DFT results

Task: estimate the MS1 result for NaCl3 [R-3m].
Answer: average volume per atom 29.3 A^3/atom